Calculated properties

Q: What does GAM give for ordered Sc0.4In0.2Ga0.4N (space group P-1, #2) (ordering with P-1 symmetry, 56% of pairs unlike) (remark: doubtful: it includes the strain energy of another functional's geometry)?
A: The energy relative to the ordered C2/m structure is -1.311 meV atom⁻¹.

Q: What does WC give for MgY2Zn2Cd2 (space group P-1, #2) (ordering with P-1 symmetry, 43% of pairs unlike) (remark: doubtful: it includes the strain energy of another functional's geometry)?
A: The energy relative to the ordered C2/m structure is 18.33 meV atom⁻¹.